Calculated properties

According to rev-vdW-DF2, scission of surface-bound CH3CH into surface-bound CH3 and CH on Mo(111) (remark: this method missed its lab check) has an activation barrier relative to the adsorbed reactant of 0.75 eV.
According to r²SCAN+rVV10//rev-vdW-DF2, cyclo[CCCH(O)CHCHCH]* → CHCHCHCCCHO* on Ru(10-11) (remark: the same calculation in rev-vdW-DF2 missed its lab check) has an activation barrier relative to the adsorbed reactant of 0.71 eV.